Simulation summary

crystal	space group	case	method	ballistic conductance per unit area across the (111) plane [×10¹⁵ S/m²]
AuInSr	Pnma	r2SCAN cell and atomic positions, with c > a > b	r2SCAN+SOC	0.276